- amorphous phase of In-Ga-Zn-O with 5:1:3 cation stoichiometry, O atom (bonded to 2 In and 1 Zn; to 2 In and 2 Zn without the defect; 1.32 Å from the defect) at interstitial H (charge -1; as a hydroxyl; nearest metals Ga at 2.3 Å, Zn at 2.4 Å, In at 2.7 Å, Zn at 2.8 Å and In at 2.9 Å): r2SCAN meta-GGA (remark: not checked against measurements; a learned potential made the glass; it may ionize in a larger cell; metals trap two of the electrons, and in HSE06 such forms are almost never as stable as charge +1; includes a lasting rearrangement of the glass; without the cell's charged background, about 0.2 eV higher per unit of positive charge; with the core hole its sign may differ) initial-state ΔBE(O 1s) vs. the O mean in the defect-free film -0.08 eV, O 1s binding energy shift without final-state effects, relative to the same atom in the absence of the defect 0.04 eV
- amorphous InGaZnO₄ (a-InGaZnO₄), O atom (bonded to 1 In, 2 Ga and 1 Zn; to 1 In and 2 Ga without the defect; 3.10 Å from the defect) at an O vacancy with one H 2.3 Å away (charge -1; as H on metal; the missing O was bonded to 1 In and 2 Ga; the metals nearest to the vacant site are Ga at 1.5 Å, Zn at 1.6 Å, Zn at 2.3 Å, Ga at 2.5 Å and Ga at 3.0 Å): r2SCAN meta-GGA (remark: not checked against measurements; a learned potential made the glass; metals trap two of the electrons, and in HSE06 such forms are almost never as stable as charge +1; without the cell's charged background, about 0.2 eV higher per unit of positive charge; with the core hole its sign may differ) initial-state ΔBE(O 1s) vs. the O mean in the defect-free film 0.29 eV, O 1s binding energy shift without final-state effects, relative to the same atom in the absence of the defect -0.25 eV
- amorphous In-Ga oxide (In:Ga = 1:5), O atom (bonded to 1 In and 2 Ga; 3.78 Å from the defect) at interstitial H (charge -1; as H on metal; nearest metals Ga at 1.5 Å, Ga at 2.6 Å, Ga at 2.7 Å, In at 2.8 Å and Ga at 3.1 Å): r2SCAN meta-GGA (remark: not checked against measurements; a learned potential made the glass; usually not the lowest form at this charge; includes a lasting rearrangement of the glass; without the cell's charged background, about 0.2 eV higher per unit of positive charge; with the core hole its sign may differ) initial-state ΔBE(O 1s) vs. the O mean in the defect-free film -0.20 eV, O 1s binding energy shift without final-state effects, relative to the same atom in the absence of the defect 0.04 eV
- amorphous oxide of Ga and Zn in the atomic ratio 1:1, O atom (bonded to 2 Ga and 1 Zn; to 2 Ga without the defect; 3.22 Å from the defect) at an O vacancy holding two H (charge +2; as one H on metal and a hydroxyl; the missing O was bonded to 2 Ga and 1 Zn; nearest metals Ga at 1.5 Å, Zn at 2.4 Å, Ga at 2.5 Å, Zn at 3.1 Å and Zn at 3.3 Å): r2SCAN meta-GGA (remark: not checked against measurements; a learned potential made the glass; without the cell's charged background, about 0.2 eV higher per unit of positive charge; with the core hole its sign may differ) initial-state ΔBE(O 1s) vs. the O mean in the defect-free film 0.45 eV, O 1s binding energy shift without final-state effects, relative to the same atom in the absence of the defect 1.29 eV
- amorphous phase of In-Ga-Zn-O with 1:1:2 cation stoichiometry, O atom (bonded to 2 In and 2 Zn; to 2 In and 1 Zn without the defect; 3.96 Å from the defect) at an O vacancy holding two H (charge +2; as one H on metal and a hydroxyl; the missing O was bonded to 2 In and 2 Zn; nearest metals Zn at 1.9 Å, In at 2.2 Å, In at 2.5 Å, Zn at 2.6 Å and Ga at 3.3 Å): r2SCAN meta-GGA (remark: not checked against measurements; a learned potential made the glass; without the cell's charged background, about 0.2 eV higher per unit of positive charge; with the core hole its sign may differ) initial-state ΔBE(O 1s) vs. the O mean in the defect-free film 0.32 eV, O 1s binding energy shift without final-state effects, relative to the same atom in the absence of the defect 0.91 eV
- amorphous oxide of Ga and Zn in the atomic ratio 1:2, O atom (bonded to 1 Ga and 2 Zn; 3.93 Å from the defect) at interstitial H (charge -1; as H on metal; nearest metals Ga at 1.5 Å, Ga at 2.6 Å, Zn at 2.9 Å, Zn at 3.0 Å and Ga at 3.1 Å): r2SCAN meta-GGA (remark: not checked against measurements; a learned potential made the glass; usually not the lowest form at this charge; includes a lasting rearrangement of the glass; without the cell's charged background, about 0.2 eV higher per unit of positive charge; with the core hole its sign may differ) initial-state ΔBE(O 1s) vs. the O mean in the defect-free film -0.66 eV, O 1s binding energy shift without final-state effects, relative to the same atom in the absence of the defect 0.30 eV
- amorphous oxide of In and Zn in the atomic ratio 5:1, O atom (bonded to 2 In and 1 Zn; to 3 In without the defect; 1.69 Å from the defect) at interstitial H (charge -1; as a hydroxyl; nearest metals Zn at 2.2 Å, In at 2.3 Å, In at 2.6 Å, In at 2.8 Å and In at 3.4 Å): r2SCAN meta-GGA (remark: not checked against measurements; a learned potential made the glass; it may ionize in a larger cell; metals trap two of the electrons, and in HSE06 such forms are almost never as stable as charge +1; without the cell's charged background, about 0.2 eV higher per unit of positive charge; with the core hole its sign may differ) initial-state ΔBE(O 1s) vs. the O mean in the defect-free film -0.36 eV, O 1s binding energy shift without final-state effects, relative to the same atom in the absence of the defect -0.59 eV
- amorphous oxide of In and Ga in the atomic ratio 1:2, O atom (bonded to 3 Ga; to 4 Ga without the defect; 3.40 Å from the defect) at interstitial H (charge -1; as H on metal; nearest metals In at 1.7 Å, In at 2.3 Å, Ga at 3.0 Å, In at 3.1 Å and Ga at 3.1 Å): r2SCAN meta-GGA (remark: not checked against measurements; a learned potential made the glass; usually not the lowest form at this charge; without the cell's charged background, about 0.2 eV higher per unit of positive charge; with the core hole its sign may differ) initial-state ΔBE(O 1s) vs. the O mean in the defect-free film 0.99 eV, O 1s binding energy shift without final-state effects, relative to the same atom in the absence of the defect -0.11 eV
- amorphous In-Ga-Zn oxide (In:Ga:Zn = 3:2:1), O atom (bonded to 2 In and 1 Ga; 3.17 Å from the defect) at interstitial H (charge +1; as a hydroxyl; nearest metals Ga at 2.2 Å, Ga at 2.4 Å, Zn at 2.5 Å, In at 3.0 Å and In at 3.0 Å): r2SCAN meta-GGA (remark: not checked against measurements; a learned potential made the glass; without the cell's charged background, about 0.2 eV higher per unit of positive charge; with the core hole its sign may differ) initial-state ΔBE(O 1s) vs. the O mean in the defect-free film 0.29 eV, O 1s binding energy shift without final-state effects, relative to the same atom in the absence of the defect -0.05 eV
- amorphous phase of In-Ga-Zn-O with 10:1:1 cation stoichiometry, O atom (bonded to 3 In and 2 Zn; to 3 In and 1 Zn without the defect; 3.06 Å from the defect) at interstitial H (charge -1; as a hydroxyl; nearest metals Ga at 2.4 Å, In at 2.6 Å, In at 2.7 Å, In at 2.7 Å and In at 3.2 Å): r2SCAN meta-GGA (remark: not checked against measurements; a learned potential made the glass; metals trap two of the electrons, and in HSE06 such forms are almost never as stable as charge +1; includes a lasting rearrangement of the glass; without the cell's charged background, about 0.2 eV higher per unit of positive charge; with the core hole its sign may differ) initial-state ΔBE(O 1s) vs. the O mean in the defect-free film 0.55 eV, O 1s binding energy shift without final-state effects, relative to the same atom in the absence of the defect 0.04 eV
- amorphous oxide of In and Zn in the atomic ratio 1:1, O atom (bonded to 4 In; 3.28 Å from the defect) at interstitial H (charge -1; as H on metal; nearest metals In at 1.8 Å, Zn at 2.6 Å, In at 3.1 Å, Zn at 3.1 Å and Zn at 3.1 Å): r2SCAN meta-GGA (remark: not checked against measurements; a learned potential made the glass; usually not the lowest form at this charge; without the cell's charged background, about 0.2 eV higher per unit of positive charge; with the core hole its sign may differ) initial-state ΔBE(O 1s) vs. the O mean in the defect-free film -0.09 eV, O 1s binding energy shift without final-state effects, relative to the same atom in the absence of the defect -0.22 eV
- amorphous oxide of In and Ga in the atomic ratio 2:1, O atom (bonded to 2 In and 2 Ga; 3.59 Å from the defect) at an O vacancy (charge +2; the missing O was bonded to 2 In and 2 Ga; nearest metals In at 2.1 Å, Ga at 2.2 Å, In at 2.2 Å, Ga at 2.5 Å and Ga at 3.7 Å): r2SCAN meta-GGA (remark: not checked against measurements; a learned potential made the glass; without the cell's charged background, about 0.2 eV higher per unit of positive charge; with the core hole its sign may differ) initial-state ΔBE(O 1s) vs. the O mean in the defect-free film 0.43 eV, O 1s binding energy shift without final-state effects, relative to the same atom in the absence of the defect -0.17 eV